formula & symmetry & case & theory & remark & result \\
\hline
orthorhombic InVO4 & - & - & HSE06 hybrid DFT & - & formation energy per atom -2.13 eV atom⁻¹ \\
Ca6TiO8 & Fm-3m & start: r²SCAN & GW (G0W0 from r2SCAN) & - & calculated band-gap energy 6.09 eV \\
Ag2BeSnSe4 & I-42m & - & r2SCAN meta-GGA & - & net magnetic moment μ 0.00 Bohr magnetons per atom \\
PtB & R-3m & (10-11)-oriented surface & r2SCAN+D4 & - & surface formation energy 2.18 J m-2 \\
Sb3AsS6 & Pmc2_1 & (010)-oriented surface & r2SCAN+rVV10 & - & surface formation energy 0.34 J m-2 \\
ordered Sc0.125Al0.875N & Cm & - & a calculation of effective masses (r2SCAN on HSE06's structure, without spin-orbit coupling) & - & splitting between the spin-up and spin-down valence band maxima 0.00 eV \\
1:2 ordered perovskite Ba3ZnTa2O9 & - & - & HSE06 hybrid DFT & - & calculated lowest direct bandgap 5.17 eV \\
BiMnInO5 & Pbam & (021)-oriented surface & r2SCAN+U & - & surface formation energy 0.95 J m-2 \\
SrB2O4 & Pbcn & - & r2SCAN meta-GGA & - & largest principal value of the r2SCAN BTE lattice thermal conductivity tensor at room temperature 9.22 W/m-K \\
ScAg2 & I4/mmm & - & r2SCAN meta-GGA & - & formation energy per atom -0.29 eV atom⁻¹ \\
TiCrRh2B2 & P-62m & - & r2SCAN meta-GGA & - & V/N 11.1 Å³ per atom \\
InGeSe & R-3m & wavelength: 850, thickness: 600, diameter: 5, bias: 1.2, gap: HSE06, bands: hse06, electron mobility: 270 & a photodiode's simulation (drift-diffusion from r2SCAN+rVV10 and HSE06, with an input set by hand) & with an input set by hand & photodetector bandwidth 49.79 GHz; QE at 850 nm 83 %; bandwidth-efficiency product 41.51 GHz; photocurrent density at saturation 10665.6 A/cm² \\